DFT results

Crystal & Space group & System & Method & Remark & Isotropic hyperfine coupling constant of ¹⁷⁷Hf [MHz] & Axial hyperfine constant b of hafnium-177 with A∥ = a + 2b [MHz] \\
\hline
monoclinic HfO2 & P21/c & interstitial Ru, charge +3, spin 1/2, about Ci symmetry, nucleus: Hf with 7 O at 2.03 to 2.22 Å, 3.0 Å from the atom with the most spin, mean of 2 alike & DD-PBE0 on HSE06 geometries & hardly checked against measurements for such a metal; the isotropic part lacks core polarization & 7.55 & 0.40 \\